[rev-vdW-DF2] niobium dioxide (NbO2), 2D form: E_vac − E_F = 7.7 eV
[PBEsol] iron thiogallate (FeGa2S4), 2D form (remark: not the ground state): E_vac − E_F = 4.3 eV
[PBE+SOC] NiTa2S4, 2D form: E_vac − E_F = 5.6 eV
[r²SCAN] NbSSe, 2D form (remark: doubtful): E_vac − E_F = 5.7 eV
[PBEsol] HfSnSe2Te2, 2D form, +1% in-plane biaxial strain (remark: doubtful): E_vac − E_F = 5.4 eV
[r²SCAN] platinum(II) sulfide (PtS), 2D form: E_vac − E_F = 5.5 eV
[r²SCAN] Ca2CuO2Br2, 2D form: E_vac − E_F = 5.6 eV
[PBEsol] ZrTiSe4, sheet: E_vac − E_F = 5.4 eV